Computed values

ScNiC2 [P4/nmm] was studied in rev-vdW-DF2, where its formation energy per atom equals -0.39 eV per atom. Within PET-OMat-S (machine-learned potential), GaSbO4 [Pnc2] is found to have a volume of 11.1 Å³/atom.